{"formula": "cubic perovskite MnKCl₃", "case": "at 1 GPa", "xc": "r2SCAN", "direction-averaged hole mass mh (harmonic mean) [m0]": 1.221, "highest spin magnetic moment among all atomic sites [μ_B]": 4.458, "lab value": "MnKCl3 (orthorhombic, Pnma) at ambient pressure: ordered moment = 3.78 μB (for Mn, 1.4 K)"}